| Formula | Symmetry | Case | Method | Remark | Result |
|---|---|---|---|---|---|
| Au3Ag2In | P-6m2 | (11-20) surface, 7.4 Å film | SevenNet-l3i5 (machine-learned potential) | - | surface energy 0.60 J/m2 |
| ScAgP$_2$Se$_6$ | P$\bar{3}$1c, #163 | two-dimensional structure, 4L | HSE06+D3 | - | cleavage energy 0.22 J/m2 |
| NiRh2S4 | Fd-3m | - | HSE06 | - | density of states within about 0.4 eV of the Fermi level 0.434 states/eV per atom |
| WSiO$_4$ | I4$_1$md, #109 | - | PET-OMAD-S (machine-learned potential) | doubtful: the cell and its end members may not have kept one structure | energy of mixing from SiO2 and WO2 in the P42/mnm structure 215.6 meV/atom |
| A15 niobium-germanium | Pm$\bar{3}$n, #223 | Zn$_\text{Nb}$ defect, on 1 of 24 sublattice sites | HSE06 | - | substitution energy 0.24 eV |
| BaAuO2 | R-3m | - | PBEsol | - | bulk modulus 49 GPa |
| Co$_2$PtNi$_2$ | - | (10$\bar{1}$1)-cut slab, approximately 9 Å thick, indexed in the ordered unit cell, with Mn on the outermost Co sites | PBEsol | - | work function 4.65 eV |
| Hf3TiSe8 | P2/m | sheet, 1 layer | rVV10 | - | ionization energy 5.54 eV |
| cubic dizirconium carbide | - | (001) surface plane, film 9.3 angstroms in thickness | PBEsol | - | work function 3.55 eV |
| ordered Hf$_{0.5}$Zr$_{1.5}$N | Amm2, #38 | O$_\text{N}$ defect (next to 1 Hf and 5 Zr), on 1 of 8 sublattice sites | r²SCAN | - | substitution energy -1.67 eV |
| TaPd2 | I4/mmm | - | r²SCAN | - | density of states within about 0.2 eV of the Fermi level 0.442 states/eV per atom; mean Fermi velocity 4.528 10⁵ m/s |
| Ba$_4$SrSn$_3$O$_{12}$ | Im$\bar{3}$m, #229 | Sr$_\text{Ba}$[0] defect, 40-atom supercell | r²SCAN | - | mean outward shift of the defect site's first shell of neighbours -0.036 Å; largest shift of a host atom 0.039 Å |